LaRuSi2 (P21/m), Ba substituting for La, 1 in 8; mBEEF; N(E) within ~0.4 eV of E_F 0.401 states/eV per atom
Ti2Nb2MoNi (P4mm); GGA-PBEsol; N(E) within ~0.4 eV of E_F 1.077 states/eV per atom; Voigt–Reuss–Hill shear modulus 38.22 GPa; E_VRH 106.9 GPa; ΔE_mix vs. P4/mmm Ti4MoNi and P4/mmm Nb4MoNi -19.51 meV per atom; ν_VRH 0.399; longitudinal sound speed in the polycrystalline material 5.384 km s⁻¹
Hf3Zr3In intermetallic (No. 176), neutral antisite hafnium on the indium sublattice (Hf_In), periodic cell with 28 atoms; r2SCAN+SOC; N(E) within ~0.4 eV of E_F 0.921 states/eV per atom
nickel zinc carbide Ni6Zn2C (No. 225); DFT-LDA; N(E) within ~0.4 eV of E_F 0.481 states/eV per atom
WMo3Cu2Al10 intermetallic (No. 65); HSE06 hybrid DFT; N(E) within ~0.4 eV of E_F 0.077 states/eV per atom
ZrGe2 (zirconium digermanide) (No. 11); HSE06 hybrid DFT; N(E) within ~0.4 eV of E_F 0.246 states/eV per atom
scandium tin silicide Sc6Sn2Si (No. 157), scandium-site niobium (Nb_Sc) (12-fold site), site fraction 1/18; r2SCAN meta-GGA; N(E) within ~0.4 eV of E_F 1.131 states/eV per atom
Ag2GaAl4 intermetallic (No. 166); r2SCAN meta-GGA; N(E) within ~0.4 eV of E_F 0.295 states/eV per atom
GaTi2C MAX phase, titanium-site tantalum (Ta_Ti), site fraction 1/16; r2SCAN+SOC; N(E) within ~0.4 eV of E_F 0.345 states/eV per atom
Cu4Ba2GeSb3 (No. 21), antimony-site bismuth (Bi_Sb) (4-fold site), site fraction 1/9; HSE06 hybrid DFT; N(E) within ~0.4 eV of E_F 0.280 states/eV per atom
MoRu6Co3 intermetallic (No. 156), ruthenium-site gold (Au_Ru) (site 4 of 6), 16.7% Au-doped; WC; N(E) within ~0.4 eV of E_F 1.080 states/eV per atom; DOS spin polarization near E_F -6.90 %; total magnetic moment per cell 3.475 μB; largest local spin magnetic moment μ_spin 1.418 μB
Be6NiZn intermetallic (No. 166), beryllium-site gallium (Ga_Be) (next to 10 Be, 1 Ni and 3 Zn), site fraction 1/24; GGA-PBEsol; N(E) within ~0.4 eV of E_F 0.186 states/eV per atom
Ca2Pt3AgGe4 (P-4m2), neutral Ca vacancy, 30-atom cell; r2SCAN+SOC; N(E) within ~0.4 eV of E_F 0.421 states/eV per atom
titanium palladium telluride TiPdTe4 (No. 164), palladium-site nickel (Ni_Pd), site fraction 1/4; GGA-PBEsol; N(E) within ~0.4 eV of E_F 0.627 states/eV per atom
Sr8Mg intermetallic (No. 139); AM05; N(E) within ~0.4 eV of E_F 1.064 states/eV per atom
TiMnTe4 (P-3m1); rVV10; N(E) within ~0.4 eV of E_F 0.659 states/eV per atom; DOS spin polarization near E_F -10.53 %; largest local spin magnetic moment μ_spin 2.997 μB
strontium lanthanum titanium oxide SrLaTi2O6 (No. 31), oxygen-site hydrogen (H_O) (site 3 of 4), site fraction 1/24; GGA-PBEsol; N(E) within ~0.4 eV of E_F 0.317 states/eV per atom
Au5Ag6Cu intermetallic (No. 71), neutral vacancy on the silver sublattice (V_Ag) (next to 4 Ag, 6 Au and 2 Cu), periodic cell with 36 atoms; optPBE-vdW; N(E) within ~0.4 eV of E_F 0.269 states/eV per atom
Cr4Ga intermetallic (No. 87); DFT-LDA; N(E) within ~0.4 eV of E_F 0.711 states/eV per atom
yttrium scandium phosphide Y4ScP5 (No. 87), neutral phosphorus self-interstitial (P_i), periodic cell with 30 atoms; SCAN+rVV10; N(E) within ~0.4 eV of E_F 0.155 states/eV per atom
Rh7In intermetallic (No. 225); r2SCAN+rVV10; N(E) within ~0.4 eV of E_F 1.004 states/eV per atom
calcium palladium silver arsenide Ca2Pd3AgAs4 (No. 115), silver-site gold (Au_Ag), site fraction 1/4; HSE06 hybrid DFT; N(E) within ~0.4 eV of E_F 0.288 states/eV per atom
Mg2AuIn intermetallic (No. 123); N12; N(E) within ~0.4 eV of E_F 0.349 states/eV per atom
TiNb2Cu12 (I4/m); GGA-PBEsol; N(E) within ~0.4 eV of E_F 0.578 states/eV per atom; ΔE_mix vs. I4/m NbCu4 and I4/m TiCu4 3.796 meV per atom